Simulation summary

r2SCAN+rVV10 run on α-hafnium molybdate finished: modulus of rigidity (G) = 19 GPa, E = 49 GPa
G₀W₀@r2SCAN run on rhombohedral double perovskite Ba2BiSbO6, start: r²SCAN finished: minimum over k of E_c(k) − E_v(k) in r2SCAN-based G0W0 = 4.42 eV, energy of the minimum direct gap above E_g in r²SCAN-based G₀W₀ = 1.13 eV
DFT (r2SCAN) run on (310)-oriented anti-Th3P4-type Nd4Bi3 surface finished: ΔE_H* (r2SCAN) = -1.053 eV, energy of adsorption of CO (r²SCAN meta-GGA) = -3.12 eV, r2SCAN adsorption energy of H relative to that of CO = 2.07 eV
DFT (r2SCAN) run on (010)-oriented MnSc7V8O32 surface [P1, triclinic] finished: surface energy per unit area = 0.46 J/m²
TDDFT on the F centre (PBE0, in an embedded cluster) run on ordered Rb0.5K0.5Cl [R-3m, rhombohedral] finished: mean F-band absorption energy E_abs from time-dependent DFT = 2.35 eV, TDDFT transition energy of the lowest F-center sub-band = 2.35 eV, F-band splitting from TDDFT = 0.00 eV
DFT (r2SCAN) run on Ta2SiC [P6_3/mmc, hexagonal] finished: volumetric mass density = 12.17 g/cm3, energy above the convex hull of competing phases = 68 meV per atom, E_coh = 7.62 eV per atom, total DOS at the Fermi energy = 0.28 per eV per atom
DFT (r2SCAN) run on La4Zn2O [Fd-3m, cubic] finished: modulus of rigidity (G) = 23 GPa, E = 60 GPa
TASK run on ordered In0.25Al0.75Te [P6_3mc, hexagonal] finished: computed direct–fundamental bandgap difference (TASK) = 0.74 eV
DFT (r2SCAN) run on PrGa4 [Imma, orthorhombic] finished: bulk modulus B = 71 GPa
DFT (r2SCAN) run on Y3Zr2N4 [C2/m] finished: weighted surface energy of the Wulff shape = 1.327 J/m², Wulff area ratio A_{hkl}/A_total for the dominant form = 68 %, flatness of the Wulff construction = 1, elongation of the equilibrium crystal shape = 1.13, Wadell sphericity of the Wulff polyhedron = 0.82, nanoparticle formation energy (size 5 nm) = -1.543 eV per atom
r2SCAN+rVV10 run on Lu3SbSe2 [P-3m1, trigonal] finished: ΔH_f = -1.60 eV per atom
DFT (r2SCAN) run on Ag8Al3 [C2/m, monoclinic], V(Al)^×, under aluminum-rich conditions finished: energy of formation = 0.81 eV
DFT (r2SCAN) run on Mn6FeSnN2 [Fm-3m, cubic] finished: volumetric mass density = 7.03 g/cm3, energy above the convex hull of competing phases = 58 meV per atom, E_coh = 3.95 eV per atom, total DOS at the Fermi energy = 0.41 per eV per atom
hybrid DFT (HSE06) run on Bi24V2O41 [P222, orthorhombic] finished: computed electronic band gap = 2.93 eV
a hydrogen-like model (on r2SCAN+rVV10's band mass) run on AgCd2AlTe4 [I-42m, tetragonal], Na(Cd) (remark: a hydrogen-like estimate) finished: deepest defect level measured from the nearest band edge = 0.06 eV, acceptor energy level E_A measured from the top of the valence band = 0.06 eV
r2SCAN+U run on zinc molybdate (ZnMoO4) [P2/c, monoclinic] finished: elongation of the equilibrium crystal shape = 1.24, flatness of the Wulff construction = 1.44, Wulff area ratio A_{hkl}/A_total for the dominant form = 27 %, weighted surface energy of the Wulff shape = 0.57 J/m², nanoparticle formation energy (size 5 nm) = -1.843 eV per atom, Wadell sphericity of the Wulff polyhedron = 0.885